DFT results

MACE-MPA-0 (machine-learned potential) gives Fe2UP2 (space group P4/nmm) (+1.5% biaxial strain parallel to (001), zero out-of-plane strain) a min. optical phonon freq. at Γ (imag. as negative) of 56.64 cm^-1.